Computed values

monoclinic HfO2 (P21/c, #14), S(O)–O(i) pair, charge -2, on the O site with 3 Hf at 2.04 to 2.14 Å by DFT (r2SCAN) (remark: such values missed their lab check, which had only other elements; the frozen core may make Hf's shifts 10 to 20% too large) => initial-state chemical shift of the hafnium 4f binding energy for one atom 1.9 Å from the centre of the defect, referenced to the perfect lattice -0.58 eV, initial-state chemical shift of the hafnium 4f binding energy for one atom 2.0 Å from the centre of the defect, referenced to the perfect lattice -0.38 eV, initial-state chemical shift of the hafnium 4f binding energy for one atom 2.5 Å from the centre of the defect, referenced to the perfect lattice -0.34 eV, initial-state chemical shift of the hafnium 4f binding energy for one atom 3.3 Å from the centre of the defect, referenced to the perfect lattice -0.19 eV, initial-state chemical shift of the hafnium 4f binding energy for one atom 3.7 Å from the centre of the defect, referenced to the perfect lattice -0.28 eV
HfZrO4 (Pc, #7), N(i), polar orthorhombic phase, Hf and Zr in alternate (001) planes, charge +3 by DFT (r2SCAN) (remark: such values missed their lab check, which had only other elements; the frozen core may make Hf's shifts 10 to 20% too large) => initial-state chemical shift of the hafnium 4f binding energy for one atom 2.3 Å from the centre of the defect, referenced to the perfect lattice 0.55 eV, initial-state chemical shift of the hafnium 4f binding energy for one atom 2.4 Å from the centre of the defect, referenced to the perfect lattice 0.65 eV, initial-state chemical shift of the hafnium 4f binding energy for one atom 3.4 Å from the centre of the defect, referenced to the perfect lattice 0.43 eV
hafnon (HfSiO4), Va(O), charge 0 by DFT (r2SCAN) (remark: such values missed their lab check, which had only other elements; the frozen core may make Hf's shifts 10 to 20% too large) => initial-state chemical shift of the hafnium 4f binding energy for one atom 2.1 Å from the centre of the defect, referenced to the perfect lattice 0.19 eV, initial-state chemical shift of the hafnium 4f binding energy for one atom 2.3 Å from the centre of the defect, referenced to the perfect lattice -0.12 eV